## bare Ru(0001), reaction Ru(tmm)(CO)3 → C7H5O3Ru* + H* (by C-H scission; Ru(tmm)(CO)3 = tricarbonyl(trimethylenemethane)ruthenium) at a full inhibitor layer of bis(dimethylamino)dimethylsilane (bound by SiMe2(NMe2)2 → SiC6H17N2* + ½ H2; 1.9 per nm²), 1.57 nm² cell
r²SCAN+rVV10 results
remark: an unconfirmed saddle; the inhibitors move aside, over an unknown barrier
Bader charge of the reacting C atom at the transition state: -0.37 e
Bader charge of the reacting H atom at the transition state: -0.06 e

## bare tungsten(110), reaction benzaldehyde → C7H5O* + H* (by C-H scission), 1.13 nm² cell
r²SCAN+rVV10 results
Bader charge of the reacting C atom at the transition state: 0.23 e
Bader charge of the reacting H atom at the transition state: -0.17 e

## bare Cu(111), reaction AlMe2(OiPr) → C5H12AlO* + H* (by C-H scission; AlMe2(OiPr) = isopropoxodimethylaluminium) at a full inhibitor layer of acetic acid (bound by AcOH → C2H3O2* + ½ H2; 6.7 per nm²), 1.48 nm² cell
r²SCAN+rVV10 results
remark: the inhibitors move aside, over an unknown barrier
Bader charge of the reacting C atom at the transition state: -0.94 e
Bader charge of the reacting H atom at the transition state: -0.07 e

## otherwise H-covered (11-20) surface of 4H-SiC, reaction SiCl4(g) → SiCl3* + Cl* (dissociative adsorption; SiCl3 goes to the C atom and Cl to the Si atom) at two bonded surface atoms (bare Si and bare C), 1.07 nm² cell
r²SCAN+rVV10 results
Bader charge of the reacting C atom at the transition state: -2.70 e
Bader charge of the reacting Cl atom at the transition state: -0.78 e

## bare molybdenum(110), reaction GaMe3 → C3H8Ga* + H* (by C-H scission; GaMe3 = trimethylgallium) at a full inhibitor layer of butanethiol (bound by BuSH → C4H9S* + ½ H2; 5.9 per nm²), 1.54 nm² cell
r²SCAN+rVV10 results
remark: an unconfirmed saddle
Bader charge of the reacting C atom at the transition state: -0.69 e
Bader charge of the reacting H atom at the transition state: -0.10 e

## α-cristobalite SiO<sub>2</sub>(101) surface with 4.9 single silanol groups/nm², reaction O-InMe2* + O → O-InMe(CH2)* + OH (hydrogen abstraction by a radical; following O-H* + InMe3 → O-InMe2* + CH4; the grafted In is bonded to one O and one OH of the surface), 1.63 nm² cell
r²SCAN+rVV10 results
remark: charges from the smooth valence density
Bader charge on the reacting C atom in the transition state: -0.46 e
Bader charge on the reacting H atom in the transition state: 0.26 e
Bader charge on the reacting O atom in the transition state: -0.36 e